DFT results

| Crystal | Case | Method | Remark | E_seg^FS, substitutional solute from bulk CoSi₂ to the CoSi₂ fracture surface (negative = bound) [eV] |
|---|---|---|---|---|
| Ni substituting for Co at the coincidence interface of Si-terminated CoSi2(111) with β-Si3N4(0001) | one solute atom per 0.49 nm², matched at 4:1 surface cells, rotated by 0°, Si3N4 strained by -1.2% and -1.2% | r²SCAN | not checked against measurements; an idealized interface, with no sites tried inside the Si3N4; depends on the coverage, as the cell is narrow; the fracture surfaces are metastable | -0.18 |
| Ti-substituted Si site at the coincidence heterointerface of Si-terminated CoSi₂(111) with two-layer graphene | one solute atom per 1.10 nm², matched at 3:7 surface cells, rotated by 10.9°, graphene strained by 0.1% and 0.1% | r2SCAN+rVV10 | not checked against measurements; an idealized interface, with no sites tried inside the graphene | -0.20 |